First-principles data

With optB88-vdW, we obtain for HfZrZn2Ga4 intermetallic (#139) (remark: doubtful: it includes the strain energy of another functional's geometry) an enthalpy of formation of -0.4 eV/atom.
Calculations on a Pb substitutional on Fe in FeF3 (ferric fluoride) (#141) (1 in every 8 substituted) with GGA-PBEsol (remark: doubtful: the moment doesn't fit the electron count, so bands are partly filled on this k-mesh) yield a net spin magnetization integrated over the cell of 4.244 μ_B and a largest single-site spin moment (m_max) of 3.973 μ_B.